Calculated properties

r2SCAN+rVV10 predicts that a (010)-oriented BaLa2GeSe2 surface (Cmcm) has a work function of 1.6 eV.
r2SCAN+rVV10 predicts that SnV2Br6 (P-1) has a lead of parallel spins over the best other order of -105 meV per magnetic atom.
r²SCAN predicts that Na3Pd4Ge4 (I-43m) has a net magnetic moment of 0.0 μB per atom.
DD-r2SCANH with spin-orbit coupling gives GaAl2Sb3 (Pmn21) an excess of the least direct gap over the band gap by DD-r2SCANH of 0.14 eV.
HSE gives Zn2SiS4 (I-42m) a theoretical band gap of 4.1 eV.
HSE predicts that Sr3B2N4 (Pm-3m) has a theoretical band gap with spin-orbit coupling of 3.06 eV.
r²SCAN predicts that Zr2CO (P4/mmm) has a density of 6.99 g/cm³, a cohesive energy of 7.33 eV/atom and a states at Fermi level of 0.358 per eV per atom.
the study of doping limits (r2SCAN, against HSE06's band edges) predicts that InGa2O3N (Ima2) has a n-type doping limit below the conduction-band bottom of -0.67 eV and a p-type doping limit above the valence-band top of 2.43 eV.
r²SCAN predicts that Zr30In4BCBi18 (P31m) (no spin) has a volume of 23 Å³ per atom.
r²SCAN gives a (01-12)-oriented YPaO4 surface (R-3m) a semilocal ionisation energy of 6.80 eV and a semilocal electron affinity of 3.19 eV.
r²SCAN gives a (40-41)-oriented Ti9Ta7N24 surface (R-3) a work function of 5.9 eV.
r2SCAN+rVV10 gives a (01-12)-oriented BeNiF6 surface (R-3) a semilocal ionisation energy of 10.55 eV and a semilocal electron affinity of 8.81 eV.
r²SCAN gives the (101) surface of CaMoO3 (Pnma) a surface energy of 1.4 J/m².
HSE predicts that ordered In0.75Al0.25As (I-42m) has a net magnetic moment of 0.0 μB per atom.
r2SCAN+rVV10 gives a (0001)-oriented ordered W0.5Mo0.5SeS surface (P3m1) a surface energy of 0.2 J/m².
HSEsol gives La2ZnNiO6 (P21/c) a formation energy of -2.5 eV per atom.
r2SCAN+U predicts that a (10-14)-oriented Ca2Fe6O11 surface (R32) (remark: may be polar) has a surface energy of 1.2 J/m².
rev-vdW-DF2 predicts that NbMoSe (P4/nmm) has a volume of 18 Å³ per atom.
r²SCAN predicts that KAlO(TeO3) (Cmc21) has a volume of 16 Å³ per atom.
r2SCAN+D4 predicts that a (21-30)-oriented ZnTa2S6 surface (P-31m) has a surface energy of 0.5 J/m².
HSE predicts that monoclinic digallium trisulfide (Cc) has a net magnetic moment of 0.0 μB per atom.
r²SCAN gives TiNiCu2 (Pmmn) a net magnetic moment of 0.0 μB per atom.
r²SCAN predicts that a (2-1-11)-oriented Pt8Ge surface (P-31m) has a work function of 5.6 eV.
RPBE predicts that a (0001)-oriented MoIr5Pt3 surface (R-3m) has an adsorption energy of H by RPBE of -0.34 eV, an adsorption energy of O by RPBE of 1.56 eV and an adsorption energy of H less that of O by RPBE of -1.90 eV.